Computed values

With PBEsol+DMFT at 600 K with a fixed double counting, we obtain for Ti3Mn2Si3 in P63/mcm (double counting: fixed, bands: pbesol, kelvin: 600) a magnetic ions' share of the states at the poorer edge of the gap by DMFT, taken as 0 if there is no gap or a wide band sets it of 0.00 %.
Calculations on Ba3Sc2Cr2P2O5 in I4/mmm (double counting: following, bands: r2scan, kelvin: 600) with r2SCAN+DMFT at 600 K yield a magnetic ions' share of the states at the poorer edge of the gap by DMFT, taken as 0 if there is no gap or a wide band sets it of 0.00 %.
Calculations on CrCoSi in Pnma (double counting: fixed, bands: r2scan, kelvin: 600) with r2SCAN+DMFT at 600 K with a fixed double counting yield a magnetic ions' share of the states at the poorer edge of the gap by DMFT, taken as 0 if there is no gap or a wide band sets it of 0.00 %.
With r2SCAN+DMFT at 600 K, we obtain for Mo2O3 in P2_1/m, monoclinic a magnetic ions' share of the states at the poorer edge of the gap by DMFT, taken as 0 if there is no gap or a wide band sets it of 0.00 %.